Simulation summary

| compound | case | method | remark | result |
|---|---|---|---|---|
| intermediate in the aqueous oxidation of the Ge-H bond of Ge(OH)3-H by H2O2 | 3 further explicit waters, etchant at 1 mol/L, multistep oxidation; at this point: adduct | ωB97M-V/SMD//B3LYP-D4 | - | bond order (Wiberg) of the Ge–H linkage to the departing fragment 0.85; IAO charge on the central Ge atom 1.45 e; net atomic charge of the leaving H from IAO population analysis -0.14 e |
| Ge(GeH3)2(OH)-H in water | initial state, bond at the dash not yet attacked | ωB97M-V/SMD//B3LYP-D4 | - | bond order (Wiberg) of the Ge–H linkage to the departing fragment 0.95; IAO charge on the central Ge atom 0.59 e; net atomic charge of the leaving H from IAO population analysis -0.09 e; HOMO energy -9.004 eV; LUMO eigenvalue (state may have diffuse character) 1.026 eV |
| the first transition state in the aqueous oxidation of the Ge-H bond of GeF3-H by H2O2 | 3 further explicit waters, etchant at 1 mol/L, multistep oxidation; at this point: 2 Ge-O bonds form | ωB97M-V/SMD//B3LYP-D4 | - | bond order (Wiberg) of the Ge–H linkage to the departing fragment 0.89; IAO charge on the central Ge atom 1.67 e; net atomic charge of the leaving H from IAO population analysis -0.07 e; Wiberg bond index of the forming Ge–O bond 0.15 |
| the transition state in the aqueous oxidation of the Ge-H bond of Ge(GeH3)2(OH)-H (a cluster model of germanium) by peracetic acid | 3 further explicit waters, etchant at 1 mol/L, one-step oxidation; at this point: Ge-O forms, H-O forms, Ge-H breaks and O-O breaks | ωB97M-V/SMD//B3LYP-D4 | probably too high, as this functional overestimates saddles with a long O-O bond | bond order (Wiberg) of the Ge–H linkage to the departing fragment 0.68; IAO charge on the central Ge atom 0.60 e; net atomic charge of the leaving H from IAO population analysis -0.02 e; Wiberg bond index of the forming Ge–O bond 0.10 |
| first transition state in the aqueous oxidation of the Ge-H bond of Ge(SiH3)F2-H (a cluster model of SiGe) by H2O2 | 3 further explicit waters, etchant at 1 mol/L, multistep oxidation; at this point: Ge-O forms and H transfer | ωB97M-V/SMD//B3LYP-D4 | - | bond order (Wiberg) of the Ge–H linkage to the departing fragment 0.91; IAO charge on the central Ge atom 1.09 e; net atomic charge of the leaving H from IAO population analysis -0.10 e; Wiberg bond index of the forming Ge–O bond 0.35 |
| third transition state in the aqueous cleavage of the Ge-H bond of Ge(GeH3)F2-H (a cluster model of germanium) by F⁻ | 3 further explicit waters, etchant at 1 mol/L, associative path; at this point: Ge-H breaks and 3 H transfers | ωB97M-V/SMD//B3LYP-D4 | - | bond order (Wiberg) of the Ge–H linkage to the departing fragment 0.42; IAO charge on the central Ge atom 1.35 e; net atomic charge of the leaving H from IAO population analysis -0.24 e |
| first intermediate in the aqueous cleavage of the Ge-H bond of GeH(GeH3)(OH)-H (a cluster model of germanium) by OH⁻ | 3 further explicit waters, etchant at 1 mol/L, associative path; at this point: adduct | ωB97M-V/SMD//B3LYP-D4 | - | bond order (Wiberg) of the Ge–H linkage to the departing fragment 0.92; IAO charge on the central Ge atom 0.69 e; net atomic charge of the leaving H from IAO population analysis -0.12 e |
| second transition state in the aqueous cleavage of the Ge-H bond of GeH(GeH3)F-H (a cluster model of germanium) by F⁻ | 3 further explicit waters, etchant at 1 mol/L, associative path; at this point: Ge-H breaks and H transfer | ωB97M-V/SMD//B3LYP-D4 | - | bond order (Wiberg) of the Ge–H linkage to the departing fragment 0.20; IAO charge on the central Ge atom 1.06 e; net atomic charge of the leaving H from IAO population analysis -0.24 e |
| transition state in the aqueous cleavage of the Ge-H bond of GeH(GeH3)2-H (a cluster model of germanium) by water | 6 further explicit waters, in pure water, direct path with no adduct; at this point: Ge-O forms, Ge-H breaks and H transfer | ωB97M-V/SMD//B3LYP-D4 | - | bond order (Wiberg) of the Ge–H linkage to the departing fragment 0.18; IAO charge on the central Ge atom 0.43 e; net atomic charge of the leaving H from IAO population analysis -0.15 e; Wiberg bond index of the forming Ge–O bond 0.40 |
| the intermediate in the aqueous oxidation of the Ge-H bond of GeH(GeH3)F-H (a cluster model of germanium) by peracetic acid | 3 further explicit waters, etchant at 1 mol/L, multistep oxidation; at this point: adduct | ωB97M-V/SMD//B3LYP-D4 | - | bond order (Wiberg) of the Ge–H linkage to the departing fragment 0.94; IAO charge on the central Ge atom 0.71 e; net atomic charge of the leaving H from IAO population analysis -0.09 e; Wiberg bond index of the newly formed Ge–O bond 0.20 |
| transition state in the aqueous cleavage of the Ge-H bond of Ge(GeH3)2(OH)-H (a cluster model of germanium) by water | 3 further explicit waters, in pure water, direct path with no adduct; at this point: Ge-O forms, Ge-H breaks and 3 H transfers | ωB97M-V/SMD//B3LYP-D4 | - | bond order (Wiberg) of the Ge–H linkage to the departing fragment 0.48; IAO charge on the central Ge atom 0.75 e; net atomic charge of the leaving H from IAO population analysis -0.28 e; Wiberg bond index of the forming Ge–O bond 0.65 |
| the first intermediate in the aqueous cleavage of the Ge-H bond of GeH(SiH3)(OH)-H (a cluster model of SiGe) by OH⁻ | 3 further explicit waters, etchant at 1 mol/L, associative path; at this point: adduct | ωB97M-V/SMD//B3LYP-D4 | - | bond order (Wiberg) of the Ge–H linkage to the departing fragment 0.93; IAO charge on the central Ge atom 0.65 e; net atomic charge of the leaving H from IAO population analysis -0.12 e |
| the transition state in the aqueous cleavage of the Ge-H bond of GeH(GeH3)2-H (a cluster model of germanium) by F⁻ with NH4⁺ | 3 further explicit waters, etchant at 1 mol/L, its parts already together, direct path with no adduct; at this point: Ge-F forms, Ge-H breaks and H transfer | ωB97M-V/SMD//B3LYP-D4 | - | bond order (Wiberg) of the Ge–H linkage to the departing fragment 0.23; IAO charge on the central Ge atom 0.52 e; net atomic charge of the leaving H from IAO population analysis -0.27 e; Wiberg bond index of the forming Ge–F bond 0.45 |
| the transition state in the aqueous cleavage of the Ge-H bond of GeH2(GeH3)-H (a cluster model of germanium) by F⁻ | 3 further explicit waters, etchant at 1 mol/L, direct path with no adduct; at this point: Ge-F forms, Ge-H breaks and H transfer | ωB97M-V/SMD//B3LYP-D4 | - | bond order (Wiberg) of the Ge–H linkage to the departing fragment 0.22; IAO charge on the central Ge atom 0.65 e; net atomic charge of the leaving H from IAO population analysis -0.24 e; Wiberg bond index of the forming Ge–F bond 0.46 |
| transition state in the aqueous oxidation of the Ge-H bond of GeH(SiH3)(OH)-H (a cluster model of SiGe) by H2O2 | 3 further explicit waters, etchant at 1 mol/L, one-step oxidation; at this point: Ge-O forms, H-O forms, Ge-H breaks, O-O breaks and 4 H transfers | ωB97M-V/SMD//B3LYP-D4 | probably too high, as this functional overestimates saddles with a long O-O bond | bond order (Wiberg) of the Ge–H linkage to the departing fragment 0.59; IAO charge on the central Ge atom 0.72 e; net atomic charge of the leaving H from IAO population analysis 0.02 e; Wiberg bond index of the forming Ge–O bond 0.12 |
| the transition state in the aqueous cleavage of the Ge-H bond of Ge(GeH3)2(SiH3)-H (a cluster model of SiGe) by HF2⁻ | 3 further explicit waters, etchant at 1 mol/L, direct path with no adduct; at this point: Ge-F forms, Ge-H breaks and H transfer | ωB97M-V/SMD//B3LYP-D4 | - | bond order (Wiberg) of the Ge–H linkage to the departing fragment 0.35; IAO charge on the central Ge atom 0.28 e; net atomic charge of the leaving H from IAO population analysis -0.27 e; Wiberg bond index of the forming Ge–F bond 0.34 |
| first intermediate in the aqueous cleavage of the Ge-H bond of GeH(GeH3)2-H (a cluster model of germanium) by OH⁻ | 2 further explicit waters, etchant at 1 mol/L, associative path; at this point: adduct | ωB97M-V/SMD//B3LYP-D4 | - | bond order (Wiberg) of the Ge–H linkage to the departing fragment 0.93; IAO charge on the central Ge atom 0.55 e; net atomic charge of the leaving H from IAO population analysis -0.10 e; Wiberg bond index of the newly formed Ge–O bond 0.52 |
| first transition state in the aqueous cleavage of the Ge-H bond of Ge(SiH3)2(OH)-H (a cluster model of SiGe) by OH⁻ | 3 further explicit waters, etchant at 1 mol/L, associative path; at this point: Ge-O forms and H transfer | ωB97M-V/SMD//B3LYP-D4 | - | bond order (Wiberg) of the Ge–H linkage to the departing fragment 0.95; IAO charge on the central Ge atom 0.49 e; net atomic charge of the leaving H from IAO population analysis -0.09 e; Wiberg bond index of the forming Ge–O bond 0.12 |